Simulation summary

DFT (r2SCAN) predicts that P substituting for C (next to 1 H) in ZnC4H2O4 [C2/c] (12.5% P) has a M_tot per cell of 1 Bohr magnetons and a maximum local spin moment of 0.336 Bohr magnetons.

DFT (r2SCAN) predicts that a (11-20) slab of rhombohedral Au2Sn3 [R-3c, no. 167] (10.9 Å film) has an average nearest-neighbour interatomic distance of 2.683 Å, a film thickness (nucleus to nucleus) of 9.656 Å and a smallest interatomic separation of 2.647 Å.

PBEsol+DMFT gives triclinic Y3MnAlPS6 [P1, no. 1] (middle pair) (remark: not the ground state) a largest persistent d-electron local moment in the paramagnet of 4.095 Bohr magnetons and a largest instantaneous d-electron local moment of 4.204 Bohr magnetons.

HSE12s gives a (110) slab of cubic CoNiZnGe [F-43m, no. 216] (4.0 Å film) a density of states N(E) averaged over approximately EF ± 0.2 eV of 0.309 states/eV per atom, a near-EF spin polarization of 5.11 % and a maximum local spin moment of 1.995 Bohr magnetons.

DFT-PBEsol gives a neutral Ge-on-Ru antisite (GeRu) in tetragonal LaNiRuGe2 [I-4m2, no. 119] (25-atom cell, from the pure elements) a ΔEf of 0.70 eV.

DFT-PBEsol predicts that Ni incorporated on the Al sublattice (NiAl) in tetragonal FeAlSi [I4mm, no. 107] (1 in 9) has a density of states N(E) averaged over approximately EF ± 0.4 eV of 0.257 states/eV per atom, a near-EF spin polarization of 29.79 %, a M_tot per cell of 5.998 Bohr magnetons and a maximum local spin moment of 0.871 Bohr magnetons.

DFT (r2SCAN) gives a (110) slab of cubic V2CrMn [Fm-3m, no. 225] (4.0 Å film) a surface formation energy of 3.30 J m⁻².

DFT (r2SCAN) predicts that a neutral La vacancy (site 2 of 4) in H-type La2Si2O7 [P-1] (44-atom cell) has a M_tot per cell of 3 Bohr magnetons and a maximum local spin moment of 0.570 Bohr magnetons.

hybrid DFT (HSE06) predicts that Br incorporated on the Se sublattice (BrSe) in orthorhombic BaYAgS2Se [Cmcm, no. 63] (1 in 6) has a theoretical width of the largest electronic gap close to EF of 2.343 eV and a theoretical energy gap between occupied and unoccupied states of 0.000 eV.

DFT (r2SCAN) gives a neutral Ti-on-Ni antisite (TiNi) in hexagonal TiNi2Al [P6_3/mmc, no. 194] (32-atom cell) a density of states N(E) averaged over approximately EF ± 0.4 eV of 0.637 states/eV per atom.

hybrid DFT (HSE06) gives tetragonal Nb3Au2 [I4/mmm, no. 139] a density of states N(E) averaged over approximately EF ± 0.2 eV of 0.517 states/eV per atom.

DFT (r2SCAN) gives a (010) slab of monoclinic Sn5Se6 [C2/m, no. 12] (18.4 Å film) a surface formation energy of 0.39 J m⁻².

DFT-PBEsol predicts that Cd incorporated on the Pd sublattice (CdPd) (next to 7 Au, 3 Cu and 2 Pd) in monoclinic Pd2Au2Cu [C2/m, no. 12] (8.33% Cd) (remark: doubtful: the average over energy may be far from the value at the Fermi level itself, and can even change the other way) has a density of states N(E) averaged over approximately EF ± 0.4 eV of 0.465 states/eV per atom.

r²SCAN+rVV10 predicts that Ag incorporated on the K sublattice (AgK) in tetragonal KFeO2 [I-42d, no. 122] (1 in 8) has a M_tot per cell of 0.000 Bohr magnetons and a maximum local spin moment of 3.636 Bohr magnetons.

DFT-PBEsol gives a (001) slab of cubic MnTiF6 [Fm-3m, no. 225] (4.0 Å film) an ionization potential (IP) of 6.40 eV.

DFT (r2SCAN) gives V substituting for Ti (site 2 of 2) in TiTaC2 [P2/m] (1 in 6) a substitutional energy of 1.37 eV.